First-principles data

At the DFT-PBEsol level, half-Heusler PdTiGe shows a lowest optical phonon at the zone centre (negative if imaginary) of 207.3 cm⁻¹, a mean electronic relative permittivity of 21.58, a mean lattice thermal conductivity at 300 K of 28.44 W/(m K), a mean lattice thermal conductivity at 300 K with a single isotope of each element of 30.27 W/(m K), a long-wavelength refractive index (mean over directions) of 4.646 and a birefringence (extraordinary less ordinary index) of 0.000.
According to DFT-PBEsol, cubic YMg2 (Fd-3m, No. 227) has a lowest optical phonon at the zone centre (negative if imaginary) of 90.91 cm⁻¹.
According to DFT-PBEsol, tetragonal ordered Ba0.5Ca0.5WO4 (I-4m2, No. 119) has a lowest optical phonon at the zone centre (negative if imaginary) of -30.92 cm⁻¹, a mean electronic relative permittivity of 3.195, a long-wavelength refractive index (mean over directions) of 1.788 and a birefringence (extraordinary less ordinary index) of 0.100.
At the DFT-HSE06 level, monoclinic Co2FeVTa2 (C2/m, No. 12) shows a lowest optical phonon at the zone centre (negative if imaginary) of 89.38 cm⁻¹.